[r2SCAN + SOC] KLiSi2O5 (space group P21, No. 4), electrons: Seebeck coefficient at 300 K (doping 1e+18 per cm³) = -406 μV/K, Seebeck coefficient at 300 K (doping 1e+19 per cm³) = -215 μV/K, Seebeck coefficient at 300 K (doping 1e+20 per cm³) = -69 μV/K